Simulation summary

DFT-PBEsol run on hexagonal La2AuSi3 (lanthanum gold silicide) (P-6m2) (remark: without LO-TO splitting) finished: highest-frequency Γ mode without LO–TO splitting = 334 cm^-1
PET-MAD-S 1.6 (machine-learned potential) run on rhombohedral YTeF (R-3m) (remark: without LO-TO splitting) finished: highest-frequency Γ mode without LO–TO splitting = 418 cm^-1